At the ωB97X-D3(BJ) level, gaseous Co(CO)2(NO)(NCMe)⁺ (doublet, cation of: (acetonitrile)dicarbonyl(nitrosyl)cobalt) shows a largest carbon–cobalt–nitrogen bond angle of 109 degrees and a ∠N–Co–N of 136 degrees. According to ωB97X-D3(BJ), gaseous Co(CO)2(NO)(CNMe)⁻ (doublet, anion of: dicarbonyl(methyl isocyanide)(nitrosyl)cobalt) has a largest carbon–cobalt–nitrogen bond angle of 115 degrees. At the ωB97X-D3(BJ) level, gaseous Co(CO)3(NO)⁻ (doublet, anion of: tricarbonyl(nitrosyl)cobalt) shows a largest carbon–cobalt–nitrogen bond angle of 114 degrees.